{"compound": "tetragonal NiNb₂", "space_group": "I4/mcm, no. 140", "method": "HSE", "enthalpy of formation [eV/atom]": -0.12}
{"compound": "rhombohedral PbTlTeBr", "space_group": "R3m, no. 160", "method": "r²SCAN", "enthalpy of formation [eV/atom]": -0.75}